First-principles data

r2SCAN run on non-crystalline Ga-Zn oxide of metal composition Ga:Zn = 1:2, nearest metal to an H on metal at an O vacancy holding two H (charge 0) (remark: such values missed their lab check; a learned potential made the glass; some sites include a lasting rearrangement of the glass) finished: size of the quadrupole coupling C_Q of ⁶⁷Zn (mean over 7 sites where that is Zn) = 25.4 MHz, size of the quadrupole coupling C_Q of ⁶⁷Zn (lowest of 7 sites where that is Zn) = 13.6 MHz, size of the quadrupole coupling C_Q of ⁶⁷Zn (highest of 7 sites where that is Zn) = 52.5 MHz, scatter (1σ) of the size of the quadrupole coupling C_Q of ⁶⁷Zn (over 7 sites where that is Zn) = 13.0 MHz, size of the quadrupole coupling C_Q of ⁷¹Ga (mean over 7 sites where that is Ga) = 17.0 MHz, size of the quadrupole coupling C_Q of ⁷¹Ga (lowest of 7 sites where that is Ga) = 11.7 MHz
r2SCAN run on amorphous indium gallium zinc oxide with an atomic ratio of In:Ga:Zn = 2:1:3, nearest metal to an H on metal at an O vacancy holding one H (charge -1; with two electrons trapped on metals) (remark: such values missed their lab check; a learned potential made the glass; most sites may ionize in a larger cell; some sites aren't minima in HSE06; some sites include a lasting rearrangement of the glass; most sites are probably less stable than at charge +1) finished: size of the quadrupole coupling C_Q of ⁶⁷Zn (mean over 11 sites where that is Zn) = 23.5 MHz, size of the quadrupole coupling C_Q of ⁶⁷Zn (lowest of 11 sites where that is Zn) = 9.8 MHz, size of the quadrupole coupling C_Q of ⁶⁷Zn (highest of 11 sites where that is Zn) = 37.9 MHz, scatter (1σ) of the size of the quadrupole coupling C_Q of ⁶⁷Zn (over 11 sites where that is Zn) = 8.2 MHz, size of the quadrupole coupling C_Q of ⁶⁷Zn (mean over the 8 sites where it's bonded to 3 O and 1 H) = 23.7 MHz, size of the quadrupole coupling C_Q of ⁶⁷Zn (mean over the 3 sites where it's bonded to 4 O and 1 H) = 23.0 MHz